| formula | space group | system | theory | remark | electron affinity χ [eV] | measured |
|---|---|---|---|---|---|---|
| Al₂CTe | - | (11-20)-oriented film, roughly 7 angstroms thick, using the ordered phase's crystallographic axes, outermost tellurium atoms replaced by selenium | LDA | - | 4.13 | - |
| BiSbSeTe₂ | R3m, no. 160 | 2D slab, 2 monolayers | PBE+D3 | doubtful | 4.55 | - |
| zirconium oxide ZrO₂ | Pca2₁, no. 29 | (100) surface plane, 5.3 Å thick film | PBEsol | - | 3.63 | ZrO2 (phase not stated): electron affinity 2.4 eV |
| InAl₂PAs₂(100) surface | I-4m2, no. 119 | 10.1 Å thick film | HSE06@PBE | - | 4.25 | - |
| SiS2 | Pa-3 | (001) surface, 5.7 Å film | PBEsol | doubtful: the cells may differ in a second way, such as a distortion that only some of them made, so their differences needn't come from the stated change | 5.17 | - |
| GeTiO₃ | R-3, no. 148 | 2D slab, 2 monolayers | MS2 | - | 3.94 | - |
| MgInAlO4 | R3m | (11-20) surface, 6.6 Å film | r2SCAN | - | 3.62 | - |
| W₃S₄Se₂ | Cm, no. 8 | 2D slab, 2 monolayers | optB88-vdW | doubtful | 3.69 | - |
| Ga₂AlPAs₂(010) surface | Imm2, no. 44 | 18.0 Å thick film | PBE | - | 4.15 | - |
| PbGeO₄(010) surface | Cmmm, no. 65 | 13.7 Å thick film | revPBE+D3(BJ) | - | 7.16 | - |
| B2 CsBr(110) surface | - | 9.0 Å thick film | PBE | - | 1.27 | - |
| barium silver tin sulfide BaAg₂SnS₄ | I222, no. 23 | (001) surface plane, 12.5 Å thick film | PBE | - | 4.08 | - |
| lithium tantalum niobium oxide Li₂TaNbO₆ | R-3, no. 148 | (11-20) surface plane, 7.8 Å thick film | WC | - | 4.27 | - |
| tetragonal scheelite BiVO₄(001) surface | I4₁/a, no. 88 | 11.8 Å thick film | PBE | - | 5.04 | - |
| Sb2Se2Te | - | sheet, under -1.6% of biaxial strain in its plane | PW91 | doubtful | 4.13 | - |
| AgCuS | Cmcm | (100) surface, 7.8 Å film | PBE | - | 3.98 | - |
| tungsten telluride WTe₂ | - | 2D slab | HSEsol | - | 3.37 | - |
| rutile TiO2 | P42/mnm | (110) surface, 13.1 Å film | RPBE | - | 4.99 | TiO2 (rutile, P42/mnm): electron affinity 4 eV (single crystal, vacuum-reduced n-type, derived using Au work function 4.9 eV, Au Schottky barrier height) |
| Sc4SSe3Te2 | - | sheet | PBEsol | - | 5.08 | - |
| GeSb₂Te₄ | - | 2D slab | HSE06@PBE | doubtful: the step to a band edge, which was taken from another method's bands, may not hold here | 4.08 | - |
| indium gallium aluminum phosphide InGaAlP₃ | P3m1, no. 156 | (11-20) surface plane, 7.9 Å thick film | PBE | - | 4.02 | - |
| lithium bismuth niobium oxide Li₂BiNbO₆ | R-3, no. 148 | (11-20) surface plane, 7.9 Å thick film | r2SCAN | - | 5.81 | - |
| magnesium zinc telluride MgZn₂Te₃ | P3m1, no. 156 | (11-20) surface plane, 8.7 Å thick film | HSE06@PBE | - | 3.05 | - |
| SnGe2SeTe2 | P3m1 | (11-20) surface, 8.4 Å film | PBE | - | 4.02 | - |